Computed values

Task: estimate the r2SCAN+rVV10 result for Cs1 Pa1 S3 in Pm-3m.
Answer: field gradient Vzz (Cs) 0.00 ×10²¹ V/m², field gradient Vzz (Pa) 0.00 ×10²¹ V/m², field gradient Vzz (S) -0.26 ×10²¹ V/m², field gradient's asymmetry (S) 0.00, quadrupole coupling size (S) 0.434 MHz and highest NQR line (S) 0.217 MHz

Q: What does r2SCAN give for Ba1 Co2 In9 in P6/mmm?
A: The field gradient Vzz (Ba) is -0.78 ×10²¹ V/m², the field gradient's asymmetry (Ba) is 0.00, the quadrupole coupling size (Ba) is 4.42 MHz, the highest NQR line (Ba) is 2.21 MHz, the field gradient Vzz (Co) is -1.63 ×10²¹ V/m² and the field gradient's asymmetry (Co) is 0.00.

Q: What does r2SCAN give for Ag2 La5 Ru2 in Cmce?
A: The field gradient Vzz (Ru) is 3.05 ×10²¹ V/m², the field gradient's asymmetry (Ru) is 0.95, the quadrupole coupling size (Ru) is 33.9 MHz, the highest NQR line (Ru) is 9.04 MHz, the field gradient Vzz (Ag) is 2.67 ×10²¹ V/m² and the field gradient's asymmetry (Ag) is 0.77.

Q: What does r2SCAN give for Ag1 Mn1 Se4 Zn2 in I-42m?
A: The field gradient Vzz (Mn) is -2.68 ×10²¹ V/m², the field gradient's asymmetry (Mn) is 0.00, the quadrupole coupling size (Mn) is 21.4 MHz, the highest NQR line (Mn) is 6.41 MHz, the field gradient Vzz (Se) is -2.24 ×10²¹ V/m² and the field gradient's asymmetry (Se) is 0.36.

Task: estimate the r2SCAN result for schreibersite (Fe2NiP).
Answer: field gradient Vzz (Ni) -3.20 ×10²¹ V/m², field gradient's asymmetry (Ni) 0.26, quadrupole coupling size (Ni) 12.5 MHz, highest NQR line (Ni) 6.34 MHz, field gradient Vzz (P) 1.40 ×10²¹ V/m² and field gradient's asymmetry (P) 0.66

Q: What does r2SCAN give for Cd1 Mg6 O8 Zn1 in P4/mmm?
A: The field gradient Vzz (Cd) is 8.13 ×10²¹ V/m², the field gradient's asymmetry (Cd) is 0.00, the field gradient Vzz (Zn) is -5.00 ×10²¹ V/m², the field gradient's asymmetry (Zn) is 0.00, the quadrupole coupling size (Zn) is 14.8 MHz and the highest NQR line (Zn) is 4.43 MHz.

Q: What does r2SCAN give for Ag1 Mo1 Sc2 in P4/mmm?
A: The field gradient Vzz (Sc) is 1.32 ×10²¹ V/m², the field gradient's asymmetry (Sc) is 0.05, the quadrupole coupling size (Sc) is 7.03 MHz, the highest NQR line (Sc) is 1.51 MHz, the field gradient Vzz (Mo) is 7.77 ×10²¹ V/m² and the field gradient's asymmetry (Mo) is 0.02.

Q: What does r2SCAN give for Sc6C2S in P-31m?
A: The field gradient Vzz (S) is 1.66 ×10²¹ V/m², the field gradient's asymmetry (S) is 0.00, the quadrupole coupling size (S) is 2.78 MHz and the highest NQR line (S) is 1.39 MHz.

Task: estimate the r2SCAN result for B4 Mn4 Y1 in P2/c.
Answer: field gradient Vzz (Y) 14.9 ×10²¹ V/m² and field gradient's asymmetry (Y) 0.33

Task: estimate the r2SCAN result for Cr2 O8 Rb3 Tl1 in P-3m1.
Answer: field gradient Vzz (Tl) -7.51 ×10²¹ V/m², field gradient's asymmetry (Tl) 0.00, field gradient Vzz (Cr) -1.15 ×10²¹ V/m², field gradient's asymmetry (Cr) 0.00, quadrupole coupling size (Cr) 4.16 MHz and highest NQR line (Cr) 2.08 MHz

Task: estimate the r2SCAN+rVV10 result for Eu1 K5 P4 Ta1 in Cc.
Answer: field gradient Vzz (Eu) -13.2 ×10²¹ V/m², field gradient's asymmetry (Eu) 0.48, quadrupole coupling size (Eu) 289 MHz, highest NQR line (Eu) 83.2 MHz, field gradient Vzz (Ta) 4.50 ×10²¹ V/m² and field gradient's asymmetry (Ta) 0.85

Q: What does r2SCAN+rVV10 give for C12H12CrO6 in R3c?
A: The field gradient Vzz (Cr) is 5.05 ×10²¹ V/m², the field gradient's asymmetry (Cr) is 0.00, the quadrupole coupling size (Cr) is 18.3 MHz and the highest NQR line (Cr) is 9.16 MHz.

Q: What does r2SCAN give for SrPt(PO4)2 in C2/c?
A: The field gradient Vzz (Sr) is -6.18 ×10²¹ V/m², the field gradient's asymmetry (Sr) is 0.41, the quadrupole coupling size (Sr) is 45.6 MHz, the highest NQR line (Sr) is 7.49 MHz, the field gradient Vzz (P) is -2.80 ×10²¹ V/m² and the field gradient's asymmetry (P) is 0.20.

Task: estimate the r2SCAN+rVV10 result for Bi3 Ge1 Li3 Mg5 in R3m.
Answer: field gradient Vzz (Ge) -4.30 ×10²¹ V/m², field gradient's asymmetry (Ge) 0.00, quadrupole coupling size (Ge) 20.4 MHz and highest NQR line (Ge) 3.40 MHz

Q: What does r2SCAN+rVV10 give for Cr2 Se1 Te2 in R-3m?
A: The field gradient Vzz (Se) is 0.94 ×10²¹ V/m² and the field gradient's asymmetry (Se) is 0.00.

Q: What does r2SCAN give for Cs2 F6 Rb1 Sc1 in I4/m?
A: The field gradient Vzz (Cs) is -3.02 ×10²¹ V/m², the field gradient's asymmetry (Cs) is 0.00, the quadrupole coupling size (Cs) is 0.251 MHz, the highest NQR line (Cs) is 0.054 MHz, the field gradient Vzz (Rb) is 0.27 ×10²¹ V/m² and the field gradient's asymmetry (Rb) is 0.00.